Calculated properties

r2SCAN shifted to the HSE06 gap predicts that dithallium chromate in Pnma has a refractive index at 589 nm (along a) of 2.31, a refractive index at 589 nm (along b) of 2.44 and a refractive index at 589 nm (along c) of 2.35. r2SCAN+rVV10 shifted to the HSE06 gap gives Cs2ZnTiS4 in Fddd a refractive index at 589 nm (along a) of 2.23, a refractive index at 589 nm (along b) of 2.10 and a refractive index at 589 nm (along c) of 2.08. r2SCAN+rVV10 shifted to the HSE06 gap predicts that TlHgBr3 in P2_1/m has a refractive index at 589 nm (along c) of 2.16, a refractive index at 589 nm (along b) of 2.27 and a refractive index at 589 nm (perpendicular to the bc plane) of 2.39. r2SCAN shifted to the HSE06 gap predicts that Ba2Zn(BO3)2 in C2/m has a refractive index at 589 nm (nearly perpendicular to the ab plane) of 1.77, a refractive index at 589 nm (at 8° from a) of 1.85 and a refractive index at 589 nm (along b) of 1.85. r2SCAN+rVV10 shifted to the HSE06 gap gives C6H4PbS2 in P21/c a refractive index at 589 nm (at 12° from a) of 2.41, a refractive index at 589 nm (along b) of 2.57 and a refractive index at 589 nm (at 14° from c) of 2.88. r2SCAN+rVV10 shifted to the HSE06 gap gives C6H12BNO6 in C2221 a refractive index at 589 nm (along a) of 1.60, a refractive index at 589 nm (along b) of 1.51 and a refractive index at 589 nm (along c) of 1.54. r2SCAN+rVV10 shifted to the HSE06 gap gives Fr3HI2 in P-3m1 a refractive index at 589 nm (across c) of 1.78 and a refractive index at 589 nm (along c) of 1.81. r2SCAN+rVV10 shifted to the HSE06 gap predicts that C28H34 in P-1 has a refractive index at 589 nm (at 35° from c) of 1.58, a refractive index at 589 nm (at 25° from b) of 1.82 and a refractive index at 589 nm (at 54° from a) of 2.06.